Calculated properties

Pt5NbTa3 (Imm2); r²SCAN; DOS within ~0.4 eV of E_F 0.846 states/eV per atom; energy relative to the composition-weighted average of Ta4Pt5 and Nb4Pt5 in their I4/mmm forms -2.266 meV atom⁻¹
AlNi4U (F-43m); MS1; DOS within ~0.4 eV of E_F 1.635 states/eV per atom